Simulation summary

QSGW gives PbGe3Te4 (R3m, #160) (pressurized to 1 GPa) a computed VBM–CBM gap of 0.88 eV.

HSE06+D3(BJ) predicts that Hf3ZrSe3Te5 (P3m1, #156) (pressurized to 1 GPa) has a computed VBM–CBM gap of 0.00 eV.

mBEEF gives La4RhAg3 (Pmm2, #25) (biaxial ε∥ = -1.5%, (100) plane) a computed VBM–CBM gap of 0.00 eV.

HSE06 gives BeCd4S5 (I-4, #82) (biaxial ε∥ = +1.5%, (001) plane) a computed VBM–CBM gap of 2.53 eV.